Calculated properties

## Hf5Mo5Ge6 (space group P321), neutral Hf vacancy (15-fold site), 32-atom cell
r2SCAN meta-GGA results
mean radial displacement of the defect's first coordination shell (positive outward): -0.007 Å
largest host-atom relaxation distance: 0.292 Å